Crystal  Space group  Method  Result
TaCuK2Se4  Fddd, orthorhombic  r2SCAN+rVV10  V_zz at the Se nucleus 9.68 ×10²¹ V/m²; Se-site field-gradient asymmetry parameter 0.20
W2CoLi2O8  P-1, triclinic  r2SCAN+U  V_zz at the Li nucleus -0.054 ×10²¹ V/m²; Li-site field-gradient asymmetry parameter 0.94; magnitude of the Li quadrupole coupling constant 0.052 MHz; maximum lithium nuclear quadrupole resonance (NQR) frequency 0.029 MHz; V_zz at the Co nucleus 9.78 ×10²¹ V/m²; Co-site field-gradient asymmetry parameter 0.07
Sc2Pd3Sn  P-3m1  DFT-r2SCAN  V_zz at the Sn nucleus 0.55 ×10²¹ V/m²; Sn-site field-gradient asymmetry parameter 0.00
TlCsSiSe3  P-1, triclinic  r2SCAN+rVV10  V_zz at the Cs nucleus 4.20 ×10²¹ V/m²; Cs-site field-gradient asymmetry parameter 0.26; magnitude of the Cs quadrupole coupling constant 0.348 MHz; maximum cesium nuclear quadrupole resonance (NQR) frequency 0.074 MHz; V_zz at the Tl nucleus -12.9 ×10²¹ V/m²; Tl-site field-gradient asymmetry parameter 0.55
Sr3BaP2Br2  Cm, monoclinic  r2SCAN+rVV10  V_zz at the Ba nucleus 3.38 ×10²¹ V/m²; Ba-site field-gradient asymmetry parameter 0.66; magnitude of the Ba quadrupole coupling constant 19.3 MHz; maximum barium nuclear quadrupole resonance (NQR) frequency 10.3 MHz
Rh5Ge2As  Pbam, orthorhombic  DFT-r2SCAN  V_zz at the Ge nucleus 10.4 ×10²¹ V/m²; Ge-site field-gradient asymmetry parameter 0.15; magnitude of the Ge quadrupole coupling constant 49.5 MHz; maximum germanium nuclear quadrupole resonance (NQR) frequency 8.24 MHz; V_zz at the As nucleus 11.4 ×10²¹ V/m²; As-site field-gradient asymmetry parameter 0.03
AgAu  Pmma  DFT-r2SCAN  V_zz at the Ag nucleus 1.61 ×10²¹ V/m²; Ag-site field-gradient asymmetry parameter 0.44
Cd4Se3S  Pmn2_1, orthorhombic  r2SCAN+rVV10  V_zz at the S nucleus -0.185 ×10²¹ V/m²; S-site field-gradient asymmetry parameter 0.34; magnitude of the S quadrupole coupling constant 0.310 MHz; maximum sulfur nuclear quadrupole resonance (NQR) frequency 0.158 MHz
SnPu2Rb2Se6  C2/m, monoclinic  r2SCAN+rVV10  V_zz at the Rb nucleus -4.71 ×10²¹ V/m²; Rb-site field-gradient asymmetry parameter 0.08; magnitude of the Rb quadrupole coupling constant 15.2 MHz; maximum rubidium nuclear quadrupole resonance (NQR) frequency 7.62 MHz; V_zz at the Sn nucleus -3.47 ×10²¹ V/m²; Sn-site field-gradient asymmetry parameter 0.60
BiNdBa2O6  C2/m, monoclinic  DFT-r2SCAN  V_zz at the Ba nucleus -6.14 ×10²¹ V/m²; Ba-site field-gradient asymmetry parameter 0.64; magnitude of the Ba quadrupole coupling constant 35.1 MHz; maximum barium nuclear quadrupole resonance (NQR) frequency 18.7 MHz; V_zz at the Bi nucleus -1.39 ×10²¹ V/m²; Bi-site field-gradient asymmetry parameter 0.65
RhRu4Zr5  P4/mmm, tetragonal  DFT-r2SCAN  V_zz at the Rh nucleus -2.06 ×10²¹ V/m²; Rh-site field-gradient asymmetry parameter 0.00
Na3RuH7  P42/mnm  DFT-r2SCAN  V_zz at the Ru nucleus -8.26 ×10²¹ V/m²; Ru-site field-gradient asymmetry parameter 0.34; magnitude of the Ru quadrupole coupling constant 91.9 MHz; maximum ruthenium nuclear quadrupole resonance (NQR) frequency 27.0 MHz
InMn4Nb  F-43m, cubic  DFT-r2SCAN  V_zz at the Nb nucleus -3.32 ×10²¹ V/m²; Nb-site field-gradient asymmetry parameter 0.00; magnitude of the Nb quadrupole coupling constant 25.7 MHz; maximum niobium nuclear quadrupole resonance (NQR) frequency 4.28 MHz; V_zz at the Mn nucleus -4.11 ×10²¹ V/m²; Mn-site field-gradient asymmetry parameter 0.62
TiMgY2N  P4/mmm, tetragonal  DFT-r2SCAN  V_zz at the Ti nucleus -12.9 ×10²¹ V/m²; Ti-site field-gradient asymmetry parameter 0.04; magnitude of the Ti quadrupole coupling constant 77.0 MHz; maximum titanium nuclear quadrupole resonance (NQR) frequency 16.5 MHz; V_zz at the N nucleus -3.45 ×10²¹ V/m²; N-site field-gradient asymmetry parameter 0.01
Pb3Mg3TeO14P2  P321, trigonal  DFT-r2SCAN  V_zz at the Pb nucleus -34.6 ×10²¹ V/m²; Pb-site field-gradient asymmetry parameter 0.58; V_zz at the Mg nucleus -1.63 ×10²¹ V/m²; Mg-site field-gradient asymmetry parameter 0.64; magnitude of the Mg quadrupole coupling constant 7.86 MHz; maximum magnesium nuclear quadrupole resonance (NQR) frequency 2.21 MHz
PdS6Br2  P-1, triclinic  r2SCAN+rVV10  V_zz at the Br nucleus 40.6 ×10²¹ V/m²; Br-site field-gradient asymmetry parameter 0.09; magnitude of the Br quadrupole coupling constant 303 MHz; maximum bromine nuclear quadrupole resonance (NQR) frequency 152 MHz
CaAuSe2O6  C2/c, monoclinic  DFT-r2SCAN  V_zz at the Ca nucleus -0.76 ×10²¹ V/m²; Ca-site field-gradient asymmetry parameter 0.09; magnitude of the Ca quadrupole coupling constant 0.753 MHz; maximum calcium nuclear quadrupole resonance (NQR) frequency 0.161 MHz; V_zz at the Se nucleus -35.3 ×10²¹ V/m²; Se-site field-gradient asymmetry parameter 0.17
C2H8NNaO6P2  P-1, triclinic  r2SCAN+rVV10  V_zz at the Na nucleus 0.73 ×10²¹ V/m²; Na-site field-gradient asymmetry parameter 0.41; magnitude of the Na quadrupole coupling constant 1.85 MHz; maximum sodium nuclear quadrupole resonance (NQR) frequency 0.949 MHz; V_zz at the N nucleus 3.01 ×10²¹ V/m²; N-site field-gradient asymmetry parameter 0.17
Cs2BaHgSb2  Pmc21  r2SCAN+rVV10  V_zz at the Ba nucleus 11.0 ×10²¹ V/m²; Ba-site field-gradient asymmetry parameter 0.07; magnitude of the Ba quadrupole coupling constant 62.5 MHz; maximum barium nuclear quadrupole resonance (NQR) frequency 31.3 MHz
U3PbRb2O12  R-3m, rhombohedral  DFT-r2SCAN  V_zz at the Rb nucleus 0.50 ×10²¹ V/m²; Rb-site field-gradient asymmetry parameter 0.00; magnitude of the Rb quadrupole coupling constant 1.63 MHz; maximum rubidium nuclear quadrupole resonance (NQR) frequency 0.815 MHz; V_zz at the Pb nucleus 2.34 ×10²¹ V/m²; Pb-site field-gradient asymmetry parameter 0.00
Sn3Ni12Si  P4/mmm, tetragonal  DFT-r2SCAN  V_zz at the Si nucleus -0.53 ×10²¹ V/m²; Si-site field-gradient asymmetry parameter 0.00
Ni2RhCu2  C2/m  DFT-r2SCAN  V_zz at the Ni nucleus -1.94 ×10²¹ V/m²; Ni-site field-gradient asymmetry parameter 0.32; magnitude of the Ni quadrupole coupling constant 7.60 MHz; maximum nickel nuclear quadrupole resonance (NQR) frequency 3.86 MHz; V_zz at the Rh nucleus 2.28 ×10²¹ V/m²; Rh-site field-gradient asymmetry parameter 0.81
BiCm3Ru4O14  C2, monoclinic  DFT-r2SCAN  V_zz at the Bi nucleus 12.0 ×10²¹ V/m²; Bi-site field-gradient asymmetry parameter 0.83; magnitude of the Bi quadrupole coupling constant 123 MHz; maximum bismuth nuclear quadrupole resonance (NQR) frequency 19.3 MHz
SnSc6Te5  C2/m, monoclinic  r2SCAN+rVV10  V_zz at the Sn nucleus -0.36 ×10²¹ V/m²; Sn-site field-gradient asymmetry parameter 0.31
ULi6S6  R-3m, rhombohedral  DFT-r2SCAN  V_zz at the S nucleus 1.39 ×10²¹ V/m²; S-site field-gradient asymmetry parameter 0.13; magnitude of the S quadrupole coupling constant 2.34 MHz; maximum sulfur nuclear quadrupole resonance (NQR) frequency 1.17 MHz
MoSn2RbF8  P-1, triclinic  r2SCAN+U  V_zz at the Rb nucleus -7.44 ×10²¹ V/m²; Rb-site field-gradient asymmetry parameter 0.97; magnitude of the Rb quadrupole coupling constant 24.0 MHz; maximum rubidium nuclear quadrupole resonance (NQR) frequency 13.8 MHz; V_zz at the Sn nucleus -17.9 ×10²¹ V/m²; Sn-site field-gradient asymmetry parameter 0.14
V3TaTe8  R-3m, rhombohedral  r2SCAN+rVV10  V_zz at the Ta nucleus -19.5 ×10²¹ V/m²; Ta-site field-gradient asymmetry parameter 0.00; magnitude of the Ta quadrupole coupling constant 1493 MHz; maximum tantalum nuclear quadrupole resonance (NQR) frequency 320 MHz; V_zz at the V nucleus -3.47 ×10²¹ V/m²; V-site field-gradient asymmetry parameter 0.64
YMgCrS4  Imma  DFT-r2SCAN  V_zz at the Cr nucleus -1.68 ×10²¹ V/m²; Cr-site field-gradient asymmetry parameter 0.23; magnitude of the Cr quadrupole coupling constant 6.09 MHz; maximum chromium nuclear quadrupole resonance (NQR) frequency 3.07 MHz
Ta4BS5  C2/m, monoclinic  DFT-r2SCAN  V_zz at the B nucleus -0.38 ×10²¹ V/m²; B-site field-gradient asymmetry parameter 0.39; magnitude of the B quadrupole coupling constant 0.373 MHz; maximum boron nuclear quadrupole resonance (NQR) frequency 0.191 MHz
Tl2ZnGeCl6  R-3  r2SCAN+rVV10  V_zz at the Ge nucleus 0.40 ×10²¹ V/m²; Ge-site field-gradient asymmetry parameter 0.00; magnitude of the Ge quadrupole coupling constant 1.87 MHz; maximum germanium nuclear quadrupole resonance (NQR) frequency 0.312 MHz; V_zz at the Cl nucleus 11.8 ×10²¹ V/m²; Cl-site field-gradient asymmetry parameter 0.03
RhN3H9Cl3  P2_1/m, monoclinic  r2SCAN+rVV10  V_zz at the Rh nucleus -0.32 ×10²¹ V/m²; Rh-site field-gradient asymmetry parameter 0.77
InAg2Ca3  P4/mmm, tetragonal  DFT-r2SCAN  V_zz at the In nucleus -11.5 ×10²¹ V/m²; In-site field-gradient asymmetry parameter 0.00; magnitude of the In quadrupole coupling constant 214 MHz; maximum indium nuclear quadrupole resonance (NQR) frequency 35.6 MHz